{"compound": "pristine Cu(111)", "system": "reaction Hf(NMe2)4 → Hf(NMe2)3* + NMe2* (Hf(NMe2)4 = tetrakis(dimethylamido)hafnium) at a full inhibitor layer of butylphosphonic acid (bound by BuPO3H2 → PC4H10O3* + ½ H2; 5.4 per nm²), 1.48 nm² supercell, gas pressure 10 Pa", "method": "transition-state theory on r2SCAN+rVV10", "remark": "not checked against measurements; a surface atom is drawn up, over an unknown barrier; from a constrained structure, not a true saddle; its electronic state is in doubt; the final products' energy is unknown; with estimated vibrations", "log10 of the net turnover frequency in s⁻¹ at 150 °C, neglecting competing reactions": -50.2, "log10 of the net turnover frequency in s⁻¹ at 250 °C, neglecting competing reactions": -41.6, "log10 of the net turnover frequency in s⁻¹ at 350 °C, neglecting competing reactions": -35.8}
{"compound": "AlN(10-10) fully covered with Al–NH2 and N–H groups (one adsorbate per top-layer Al or N)", "system": "band of the umbrella of CH3 bonded to Si (3 modes per cell) at the reacting site after the step N-H* + SiMe3(NMe2) → N-SiMe3* + HNMe2, 0.9 nm² supercell", "method": "rev-vdW-DF2", "remark": "the product may have lower forms", "harmonic freq. (intensity-weighted avg.) [cm^-1]": 1234}
{"compound": "Ga-substituted AlN in the rocksalt structure (Ga cation-site fraction 33.3%)", "system": "zero external stress, random alloy modelled by one Al32Ga16N48 SQS", "method": "PBEsol", "remark": "the same calculation in r2SCAN+rVV10 missed its lab check", "energy relative to the wurtzite phase [meV per formula unit]": 463.6}
{"compound": "diamond cubic Si", "space_group": "#227", "system": "Zn(Si)-F(i) associate, +1 charge state, spin-1, near-Cs symmetry", "method": "HSE06", "remark": "the ground state is unsure; not fully relaxed; sensitive to the k-mesh", "summed spin population Σρ(F) [electrons]": 0.03, "summed spin population Σρ(Si) [electrons]": 1.73, "summed spin population Σρ(Zn) [electrons]": 0.24}
{"compound": "Li3Pb", "space_group": "#225", "system": "crystal structure from r2SCAN", "method": "r2SCAN + Boltzmann transport with a constant mean free path", "remark": "not checked against measurements", "transverse orbital magnetoresistance ratio averaged over three axes for field times mean free path of 100 T nm [%]": 0.62, "transverse orbital magnetoresistance ratio averaged over three axes for field times mean free path of 1000 T nm [%]": 23, "orbital magnetoresistance with field parallel to current (average of three axes, B times mean free path = 100 T nm) [%]": 0.54, "orbital magnetoresistance with field parallel to current (average of three axes, B times mean free path = 1000 T nm) [%]": 18}
{"compound": "the aqueous equilibrium [Cd(H2O)7]²⁺ + C3H4N2 ⇌ [Cd(C3H4N2)(H2O)5]²⁺ + 2 H2O", "system": "ligand, in any protonation state: imidazole", "method": "LC-ωPBE-D3(BJ)/SMD//B3LYP-D4 with no outer waters", "remark": "the same calculation in ωB97M-V/SMD missed its lab check; the method's mean absolute error on like measurements is 8.8 log units", "log K for binding at 25 °C": 7.0}
{"compound": "sublimation Pr(C2H12B2N)3(s) → Pr(C2H12B2N)3(g) (C2H12B2N has SMILES [BH3-][N+]([BH3-])(C)C)", "system": "chain compound of P21/c symmetry, 4 formula units per primitive unit cell", "method": "r2SCAN-D4//rev-vdW-DF2", "remark": "the same calculation in rev-vdW-DF2 missed its lab check on differences between like compounds", "electronic energy change on sublimation (no vibrational terms) [kJ mol⁻¹]": 204.8, "latent heat of sublimation at 298 K, estimated by subtracting 2RT from the static energy [kJ mol⁻¹]": 199.8, "dispersion component (D4) of the static energy of sublimation [kJ mol⁻¹]": 67.2}
{"compound": "β-Si3N4", "system": "Si(N)-V(N) associate, charge -2, on the N site with 3 Si at 1.73 to 1.74 Å, atom: N with 3 Si at 1.66 to 1.82 Å, 2.8 Å from the defect", "method": "PBEsol ΔSCF on r2SCAN geometries", "remark": "such values missed their lab check", "ΔE_B(N 1s) relative to the same site in the perfect lattice [eV]": -1.99, "N 1s XPS chemical shift vs. the mean of all nitrogen sites in the defect-free crystal [eV]": -1.89}
{"compound": "gas-phase ligand exchange Ir(acac)(cod) + Si2H6 → IrH(cod) + CH3C(O)CHC(CH3)OSiH2SiH3", "system": "acac: acetylacetonate, cod: 1,5-cyclooctadiene", "method": "PBE0-D3(BJ)//ωB97X-D3(BJ)", "remark": "not checked against measurements", "relative enthalpy ΔH of the singlet TS in step 1 of 2 at 298 K (separated reactants as zero) [kJ mol⁻¹]": 8.6}
{"compound": "gaseous Ge(OEt)", "system": "name: ethoxogermanium", "method": "ωB97M-V//ωB97X-D3(BJ)", "Ge(4p) character of the hole left by vertical ionisation [%]": 92, "root-mean-square orbital radius r_rms of the electron removed by vertical ionization [Å]": 1.7}
{"compound": "InGaZnO4 in the amorphous phase", "system": "O atom (bonded to 2 In and 2 Zn; 3.49 Å from the defect) at an O vacancy holding two H (charge 0; as one H on metal and a hydroxyl; the missing O was bonded to 3 In; nearest metals In at 2.0 Å, In at 2.1 Å, In at 2.3 Å, Zn at 3.0 Å and Zn at 3.2 Å)", "method": "r2SCAN", "remark": "such values missed their lab check; a learned potential made the glass; it may ionize in a larger cell; includes a lasting rearrangement of the glass; the sign means little, as η is near 1", "C_Q(¹⁷O) [MHz]": -2.18, "quadrupolar asymmetry": 0.97}
{"compound": "polar Pca2₁ phase of HfO2 with 3.12 cat.% Sc and F on 1.56% of anion sites", "system": "no applied stress, one quasirandom Hf31ScO63F supercell, single-domain homogeneous reversal by way of the T phase (P4_2/nmc)", "method": "HSE06 on r2SCAN+rVV10 geometries", "theoretical band gap E_g (at the transition state) [eV]": 6.4}
{"compound": "hydroxylated α-Al2O3(0001) surface with 15.3 bridging OH groups per nm²", "system": "Si atom (in H2ISi; bonded to 2 H and I, and to O of the surface) of the adsorbed product of the step O-H* + SiH2I2 → O-SiH2I* + HI, adsorbed at an areal density of 0.73/nm²", "method": "r2SCAN on r2SCAN+rVV10 geometries", "remark": "the product may have lower forms", "atoms-in-molecules (AIM) charge on Si in the ground state [e]": 2.71, "final-state Bader charge of Si, including the core-hole charge [e]": 1.98, "screening electrons gained by the adsorbate with the core hole (Bader count, which overstates charge transfer)": 0.34}
{"compound": "wurtzite AlN with Be on 12.5% of the cation sites and Sn on 12.5% of the cation sites", "system": "stress-free, one quasi-random Al36Be6Sn6N48 cell, single domain", "method": "LDA", "remark": "not checked against measurements", "e33 [C m⁻²]": 1.69, "e31 [C m⁻²]": -0.67, "e15 [C m⁻²]": -0.37, "clamped-film piezoelectric coefficient e31,f [C m⁻²]": -1.23}
{"compound": "aqueous reaction HF + H4O4Si2 (SMILES O[Si]1(O)O[SiH2]O1) → SiF(OH)2(OSiH2OH)", "system": "solutes in molecular (undissociated) form, 1 M in pure water, implicit solvation only", "method": "r2SCAN-D4/SMD//B3LYP-D4", "remark": "checked against only a few measurements; the continuum hydrates HF too weakly", "Δ_rG(25 °C) [kJ mol⁻¹]": -122.8}
{"compound": "gaseous PHCl2", "system": "name: dichlorophosphine", "method": "ωB97M-V//ωB97X-D3(BJ)", "contribution of phosphorus 3p atomic orbitals to the molecular orbital holding the excess electron in the relaxed anion [%]": 76, "contribution of chlorine 3p atomic orbitals to the molecular orbital holding the excess electron in the relaxed anion [%]": 23, "√⟨r²⟩ of the excess-electron orbital at the anion's equilibrium structure [Å]": 1.8}
{"compound": "Si2Cl6/hydroxylated m-ZrO2(-111), bridging OH density 4.5 nm⁻²", "system": "associative (non-dissociative) adsorption at 0.75 nm⁻²", "method": "r2SCAN+rVV10", "remark": "partly dissociated, with a bond stretched by over 18%; a bond of the surface opens", "shortest bond from adsorbate Cl to surface Zr [Å]": 2.66, "shortest bond from adsorbate Si to surface O [Å]": 1.73, "d_min(H···Cl) for O-H···Cl hydrogen bonds donated by the surface [Å]": 2.06, "largest change in d(Si–Cl) from the free to the adsorbed molecule [Å]": 0.501, "maximum adsorption-induced Si–Si bond length change [Å]": 0.058}
{"compound": "gas-phase dissociation IrCp(C2H4)2⁺ → Ir(C2H4)2⁺ + Cp", "method": "ωB97M-V//ωB97X-D3(BJ)", "remark": "not checked against measurements; a ground state's spin is unsure", "energy change on dissociation at 0 K [eV]": 4.34}
{"compound": "Sb-substituted SnO2 (P42/mnm, Sn-site dopant fraction x = 4.17%, N_Sb = 1.1×10²¹ cm⁻³)", "system": "periodic charge-neutral doping, pristine r2SCAN lattice constants, SOC not included", "method": "r2SCAN", "remark": "the same calculation in HSE06 missed its lab check", "theoretical shift in band-gap energy when the undoped host is given as many electrons, balanced by a uniform positive background charge [eV]": -0.007, "absorption-edge blueshift for the pristine host with as many added electrons and a uniform compensating background [eV]": 1.483, "optical effective mass of the undoped host with the same number of electrons added in a jellium background [m0]": 0.405, "unscreened Drude plasma energy with the dopants replaced by jellium at the same free-electron density [eV]": 1.98}
{"compound": "LaNi2Si", "space_group": "#166", "method": "r2SCAN with spin–orbit coupling", "remark": "not checked against measurements", "specific Sharvin conductance, (0001) plane [×10¹⁵ S/m²]": 0.366, "specific Sharvin conductance, (10-10) plane [×10¹⁵ S/m²]": 0.733, "specific Sharvin conductance, (11-20) plane [×10¹⁵ S/m²]": 0.716, "specific Sharvin conductance, (10-11) plane [×10¹⁵ S/m²]": 0.732, "orientation-averaged ballistic conductance per unit area [×10¹⁵ S/m²]": 0.634}
{"compound": "RuSi", "space_group": "Pm-3m", "system": "free-standing 0.76 nm thick (111) film, 9 atomic layers, both faces Si-terminated, 300 K, current along [10-1]", "method": "PBEsol + non-self-consistent spin-orbit coupling on rescaled r2SCAN geometries", "remark": "not checked against measurements", "conductance per unit width in the ballistic limit [G₀/nm]": 6.41, "Sharvin conductance per unit cross section G_Sh/A [×10¹⁵ S/m²]": 0.657, "Sharvin conductance per unit area relative to the bulk value": 1.52, "conductivity relative to bulk at the same constant relaxation time": 0.854}
{"compound": "the asymmetric 83° grain boundary (1 0 -1)/(-3 3 -2) in C11b WSi2", "method": "r2SCAN + Landauer transport", "remark": "this method missed its lab check on pure metals' clean boundaries; sensitive to the cell, as the crystal has few channels", "Sharvin-corrected specific resistance [fΩ m²]": 30.4, "mean electron reflection probability for incidence from the (1 0 -1) grain [%]": 81.7, "mean electron reflection probability for incidence from the (-3 3 -2) grain [%]": 80.7, "area-normalized Landauer conductance [×10¹⁵ S/m²]": 0.02667}
{"compound": "reaction Ni(tmeda)Cl* + AlH(CH3)2Cl* → NiH(tmeda)Cl* + Al(CH3)2Cl* on Al/Ni-terminated NiAl(110)", "system": "tmeda: tetramethylethylenediamine", "method": "harmonic transition-state theory on r2SCAN+rVV10//rev-vdW-DF2", "remark": "the same calculation in rev-vdW-DF2 missed its lab check on barriers; an earlier saddle may be higher; further bonds break past the saddle", "log10 of the site-normalized forward rate constant in s⁻¹ at unit coverages, 200 °C": 13.0, "log10 of the site-normalized forward rate constant in s⁻¹ at unit coverages, 300 °C": 13.1, "log10 of the site-normalized forward rate constant in s⁻¹ at unit coverages, 400 °C": 13.1, "300 °C reverse rate constant per site at unit coverages, log10(k/s⁻¹)": 4.7}
{"compound": "clean TiN(100)", "system": "surface Ti atom (bonded to 5 N, and to O of the adsorbate; 0.1 Å below the adsorbate-free surface's top heavy atom; one of 2 alike) beside intact adsorbed MeSO3H, adsorbed at an areal density of 0.86/nm²", "method": "RPBE ΔSCF on r2SCAN+rVV10 geometries", "remark": "its lab check passed, but had no case like this; at best metastable, as a reacted form is lower", "ΔE_B(Ti 2p3/2) relative to the substrate line [eV]": 0.04}
{"compound": "CCCCC adsorbed on Mo(110)", "method": "r2SCAN+rVV10//rev-vdW-DF2", "remark": "the same calculation in rev-vdW-DF2 missed its lab check", "E_form using CH4 gas and H2 gas as references [eV]": 6.28}
{"compound": "tetragonal SrTiO3", "system": "V(O)-V(Sr) associate, charge +1, spin 1/2, on the O site with 4 Sr and 2 Ti at a mean 2.49 Å, about C1 symmetry, nucleus: O with 2 Ti at 1.93 to 2.30 Å and 3 Sr at 2.58 to 2.94 Å, with the most spin, mean of 2 alike", "method": "HSE06", "remark": "this charge is never the stable one; some of the distortion may be the host's own", "isotropic hyperfine interaction with the oxygen-17 nucleus [MHz]": -47.8, "axial component of the ¹⁷O hyperfine tensor, (A∥ − A_iso)/2 [MHz]": -76.2, "¹⁷O NQCC [MHz]": -7.67, "η_EFG": 0.26, "Voronoi atomic spin population ρ [electrons]": 0.484, "l = 0 projected spin population in the atom's PAW sphere [electrons]": 0.009}
{"compound": "amorphous SiO2 after drying, with 1.4 free OH/nm² and exposed, strained Si centers", "system": "surface O atom (bonded to O and Si; 0.7 Å below the adsorbate-free surface's top heavy atom; one of 2 alike) beside reacted F2 (split into 2 × F (on Si)), adsorbed at an areal density of 0.69/nm²", "method": "r2SCAN ΔSCF on r2SCAN+rVV10 geometries", "remark": "its lab check passed, but had no case like this; one small patch, and a learned potential made the glass; the surface is metastable, as it has a lower form; other products may be lower", "O 1s initial-state shift vs. the substrate line [eV]": 1.55}
{"compound": "solution-phase oxidation by HO2⁻ of the In–P linkage in In(OH)2(H2O)–PH2 (a cluster mimicking InP, with water as solvent)", "system": "reactants plus 3 explicit H2O, etchant conc. 1 M, multistep oxidative route", "method": "ωB97M-V/SMD//B3LYP-D4", "remark": "this method missed its lab check; B3LYP-D4 and ωB97M-V disagree, so the saddle may be misplaced; probably too high, as this functional overestimates saddles with a long O-O bond; the metal has fewer neighbors than in many solids, so may react far more easily than its film; the metal may hold too few waters; ωB97M-V's barriers on metals are below measured ones", "contribution of the gas-phase electronic energy to Δ‡G at T = 25 °C [kJ mol⁻¹]": 145.6, "implicit-solvent correction to the activation free energy at 25 °C [kJ mol⁻¹]": -7.8, "ZPE correction to the activation free energy at 25 °C [kJ mol⁻¹]": -14.1, "thermal enthalpy contribution to the Gibbs free energy of activation at 25 °C [kJ mol⁻¹]": 4.9, "entropic component of the activation free energy (−TΔS, 25 °C) [kJ mol⁻¹]": -13.2}
{"compound": "gas-phase dissociation Si(vinyl)Cl3 → Si(vinyl)Cl2 + Cl", "method": "r2SCAN-D4//ωB97X-D3(BJ)", "remark": "not checked against measurements", "bond dissociation energy D_0 [eV]": 4.60}
{"compound": "He + W system (two neutral atoms in free space)", "system": "lowest electronic state found, positive when W carries the partial positive charge", "method": "scalar-relativistic r2SCAN", "dipole moment at a separation of 0.8 Å [D]": 1.19, "dipole moment at a separation of 0.9 Å [D]": 1.02, "dipole moment at a separation of 1 Å [D]": 0.87, "dipole moment at a separation of 1.1 Å [D]": 0.41, "dipole moment at a separation of 1.2 Å [D]": -0.04, "dipole moment at a separation of 1.3 Å [D]": -0.49}
{"compound": "TiSi2", "space_group": "#70", "system": "Rh(i) center", "method": "optB86b-vdW on r2SCAN geometries", "remark": "not checked against measurements", "heat of solution of Rh from bulk rhodium [eV]": 1.55}
{"compound": "MoSi2(10-11) surface reaction MoF4* → MoF3* + F* (hexagonal crystal structure, Si-terminated slab)", "method": "optB88-vdW//rev-vdW-DF2", "remark": "the same calculation in rev-vdW-DF2 missed its lab check; the surface itself rearranges", "barrier height from the adsorbed reactant to the transition state [eV]": 0.39}